Computed values

HF adsorbed on Co(0001) precovered with 1 ML H in fcc hollows, non-dissociative adsorption, θ = 1.19 nm⁻² by r2SCAN+rVV10 → shortest nonbonded H···Co distance between adsorbate H and surface Co 2.87 Å, largest F-H bond length change upon adsorption 0.006 Å
[Ru(C4H5NO4)(H2O)3]⁺(aq), octahedral, doublet, ligand bound by 1 amine N and 2 carboxyl O; ligand, in any protonation state: L-aspartate by ωB97M-V/SMD//B3LYP-D4 with no outer waters → Ru partial atomic charge (IAO) 1.32 e, intrinsic atomic orbital charge on the L-aspartate ligand -0.92 e, average net charge per water ligand from IAO population analysis 0.20 e, max q_IAO(H) 0.450 e, Ru spin population 0.92
gas-phase ligand exchange Pt(MeCp)(CH3)3 + SiH2I2 → Pt(MeCp)(CH3)2I + SiH2ICH3 by PBE0-D3(BJ)//ωB97X-D3(BJ) (remark: not checked against measurements) → 298 K reaction enthalpy -47.8 kJ/mol
gaseous N,N'-diisopropylacetamidine (HiPr-amd), C atom (bonded to H, N and 2 C; C-N 1.45 Å, C-C 1.52 to 1.53 Å), isolated molecule by PBEsol ΔSCF on r2SCAN+rVV10 geometries → C 1s binding energy (referenced to the vacuum level, calibrated to one measured line) 290.87 eV, C 1s CLS relative to C coordinated to 4 H in an isolated CH4 molecule 0.03 eV